At the r2SCAN+rVV10 with HSE06 band edges level, γ-AgI(110) covered by cubic ZnSe(110) shows a valence-band offset (film minus the substrate) of -0.392 eV and a conduction-band offset (film minus the substrate) of -0.326 eV.